Simulation summary

KCo₄P₃ [P4/mmm]
functional: r2SCAN meta-GGA
B_0: 83 GPa

Hf₂ON₂ [P1]
functional: r2SCAN meta-GGA
B_0: 226 GPa

Zr₁₂Co₁₅Al₃₂ [P4/mmm]
functional: r2SCAN meta-GGA
B_0: 138 GPa

Hf₂CuZnGe₂ [Immm]
functional: r2SCAN meta-GGA
B_0: 136 GPa

IrGa₂ [Fm3̄m]
functional: r2SCAN meta-GGA
B_0: 153 GPa

Na₃Sn₂GeP₃ [Cm]
functional: r2SCAN+rVV10
B_0: 37 GPa

Mo₃Ni₂₀B₆ [C2/m]
functional: r2SCAN meta-GGA
B_0: 245 GPa

Tl₂ReTc₃O₁₆ [P1̄]
functional: r2SCAN+rVV10
B_0: 19 GPa

RbYS2 [R-3m]
functional: r2SCAN+rVV10
B_0: 49 GPa

LiAsO3 [Pnna]
functional: r2SCAN+rVV10
B_0: 153 GPa

AlV₂O₆F·2H₂O [C2/m]
functional: r2SCAN+rVV10
B_0: 33 GPa

Pt₅Cd₂AlSi₇ [R3m]
functional: r2SCAN meta-GGA
B_0: 141 GPa

Sn₃Sb₄ [R3̄m]
functional: r2SCAN+rVV10
B_0: 45 GPa

TeSeO₄ [Ima2]
functional: r2SCAN meta-GGA
B_0: 35 GPa

Ca₃C₁₆IBr [R3m]
functional: r2SCAN+rVV10
B_0: 93 GPa

Hf₆NTe₂ [P2₁]
functional: r2SCAN meta-GGA
B_0: 55 GPa

WNiP₆ [C2/m]
functional: r2SCAN meta-GGA
B_0: 120 GPa

Ni₅ZnGe₃ [P6₃/mcm]
functional: r2SCAN meta-GGA
B_0: 166 GPa

Hf11Au6N6 [Cmcm]
functional: r2SCAN meta-GGA
B_0: 199 GPa

SrLa₂₂ThOTe₄₇ [P1]
functional: r2SCAN meta-GGA
B_0: 47 GPa

Nb₆Co₃NiSi₂ [R3̄m]
functional: r2SCAN meta-GGA
B_0: 201 GPa

Sr2Bi2O2S3 [C2/m]
functional: r2SCAN meta-GGA
B_0: 49 GPa

CsC₄Bi₂Se [P2/m]
functional: r2SCAN+rVV10
B_0: 48 GPa

Ag2Be3O4 [R-3m]
functional: r2SCAN meta-GGA
B_0: 144 GPa

Hf₅O₉S [P2₁/c]
functional: r2SCAN meta-GGA
B_0: 225 GPa

SrZr₄Tc₃Bi [P4/nmm]
functional: r2SCAN meta-GGA
B_0: 86 GPa

Hf3Sn2B3 [P-6m2]
functional: r2SCAN meta-GGA
B_0: 154 GPa

HfTi₂Sn₃B₂O₉N₂ [P3]
functional: r2SCAN meta-GGA
B_0: 40 GPa

Cu₃HfO₄ [C2/m]
functional: r2SCAN meta-GGA
B_0: 92 GPa

CoPt₂Cu [P4/mmm]
functional: r2SCAN meta-GGA
B_0: 223 GPa

CsTaF6 [R-3m]
functional: r2SCAN meta-GGA
B_0: 16 GPa

TlIn3P4 [I-42m]
functional: r2SCAN+rVV10
B_0: 67 GPa